Within PET-OMat-S (machine-learned potential), NbPd4 (I4/m) (-1.5% biaxial strain in the (001) plane, other dimensions held) (remark: without LO-TO splitting) is found to have an ω_max(Γ) of 203 cm⁻¹.
Within PET-OMAD-S (machine-learned potential), Heusler GaNi2Ti (Fm-3m) is found to have a bulk modulus B0 of 169 GPa.